Q: What does SevenNet-0 (machine-learned potential) give for SrCuSe2 (#123)?
A: The formation energy from the elements is -0.9 eV per atom.

Q: What does r²SCAN give for ordered Mg0.25Cd0.75Se0.75Te0.25 (#25) ((001) plane strained biaxially by -1%)?
A: The cell length a is 4.021 Å, the unit-cell parameter b is 5.693 Å, the unit-cell edge length c is 8.224 Å, the density is 6.405 g/cm^3, the average nearest-neighbor distance is 2.806 Å and the shortest Cd–X distance (X in the first shell) is 2.825 Å.

Q: What does PBEsol give for AlB2N2P (#44)?
A: The volume per atom is 9 Å3/atom.

Task: estimate the r²SCAN result for Pd5Ag2Se (#107).
Answer: formation energy from the elements -0.1 eV per atom